At the r2SCAN on r2SCAN+rVV10 geometries level, the reaction Si-CH3 + CH3OH → Si-OCH3 + CH4 of one molecule with one Si-CH3 bond in hydrogenated amorphous silicon carbonitride (SiCN:H) with 39% H (modelled as Si36N22C28H54) (at one 1.86 Å bond picked as typical, with the attacked Si bonded to 3 N and 1 C, and the leaving C to 3 H and 1 Si at angles of 109°, 112° and 113° to the bond) (remark: not checked against measurements; the glass is a bond-switching model) shows an energy of the pre-reaction complex relative to the gas-phase molecule and the bare glass of -0.30 eV.